Zr6FeBi2 [P-62m] by r2SCAN -> energy cost of the most favourable interchange of two atoms of different species 1.28 eV